{"formula": "Mg2Rb2Te3", "sg": "C2/c", "xc": "r²SCAN+rVV10", "ρ [g/cm^3]": 3.82, "signed distance to the hull of all other phases (positive above) [meV atom⁻¹]": 21, "E_coh [eV/atom]": 3.01}
{"formula": "PtSeS", "sg": "P3m1", "xc": "r²SCAN+rVV10", "ρ [g/cm^3]": 8.55, "signed distance to the hull of all other phases (positive above) [meV atom⁻¹]": 11, "E_coh [eV/atom]": 4.40}
{"formula": "AgNa2Sb", "sg": "Cmcm", "xc": "DFT (r2SCAN)", "ρ [g/cm^3]": 4.37, "signed distance to the hull of all other phases (positive above) [meV atom⁻¹]": -35, "E_coh [eV/atom]": 2.34}
{"formula": "Co5Os3", "sg": "Cmmm", "xc": "DFT (r2SCAN)", "ρ [g/cm^3]": 15.01, "signed distance to the hull of all other phases (positive above) [meV atom⁻¹]": 258, "E_coh [eV/atom]": 5.74, "density of states at the Fermi level [per eV per atom]": 0.90}